DFT results

formula, case, method, remark, result
near-interface C_O plus H in an a-Al2O3/a-In3GaZn2O8 stack, distance from interface 1 into the amorphous Al2O3: 0.3 Å, TASK, one site in one model; a metastable level in HSE06; the glass itself may hold the carrier; includes a wider rearrangement of the stack; its depth differs with its charge; the same calculation in HSE06 missed its lab check, +4/+3 CTL referenced to the VBM of amorphous In3GaZn2O8 0.82 eV; +2/+1 CTL referenced to the VBM of amorphous In3GaZn2O8 1.83 eV
near-interface N_O plus H in an a-HfO2/a-In3GaZn2O8 stack, distance from interface 1 into the amorphous In3GaZn2O8: 0.5 Å, DFT-r2SCAN, one site in one model; a metastable level in HSE06; the glass itself may hold the carrier; the passivant doesn't stay bonded at the defect; a nearby site is lower; a lower state of another sort isn't counted; includes a wider rearrangement of the stack; the same calculation in HSE06 missed its lab check, +5/+4 CTL referenced to the VBM of amorphous In3GaZn2O8 0.32 eV; +4/+3 CTL referenced to the VBM of amorphous In3GaZn2O8 1.01 eV